DFT results

The reaction HfI4 → HfI3* + I* on Pt (111), bare (lateral cell area: 1.07 nm²) was studied in optB88-vdW//r2SCAN+rVV10 (remark: r2SCAN+rVV10 missed its lab check on barriers; its electronic state is in doubt), where its ΔE‡ (from the adsorbed state) equals 0.07 eV and its ETS − E(separated reactants) equals -3.54 eV. Within RPBE, Mg2Cu in Fddd (axes labelled so that c > b > a) (remark: not checked against measurements) is found to have a ballistic conductance per unit area across the (001) plane of 0.509 ×10¹⁵ S/m², a ballistic conductance per unit area across the (100) plane of 0.613 ×10¹⁵ S/m², a ballistic conductance per unit area across the (010) plane of 0.570 ×10¹⁵ S/m², a ballistic conductance per unit area across the (110) plane of 0.592 ×10¹⁵ S/m², a ballistic conductance per unit area across the (101) plane of 0.607 ×10¹⁵ S/m² and a ballistic conductance per unit area across the (011) plane of 0.552 ×10¹⁵ S/m². Within harmonic transition-state theory on r2SCAN+rVV10//rev-vdW-DF2, the reaction of adsorbed Ti(CH3CH(CH2)CH3)(CH3)Cl2 with adsorbed H to give adsorbed Ti(CH3)Cl2 and CH3CH(CH3)CH3 on Al-terminated Al3Ti(110) (remark: the same calculation in rev-vdW-DF2 missed its lab check on barriers; may include the slab's own magnetism) is found to have a common logarithm of the rate constant of the back reaction in s⁻¹ per site, at 300 °C and unit coverages of 0.6. Within r2SCAN (VASP), Si on Al's site at the intrinsic stacking fault on (111) in AlP in F-43m (charge +1) (remark: not checked against measurements; uncertain by about 0.005 eV from the potential step across the fault) is found to have a dopant segregation energy at the site closest to the fault plane, taken from the side of the polar fault with the lower dopant energy, negative values meaning segregation is favored of 0.056 eV and a minimum segregation energy over sites near the planar fault, for the side of the polar fault on which the defect has the lower energy, negative if bound to the fault of 0.010 eV.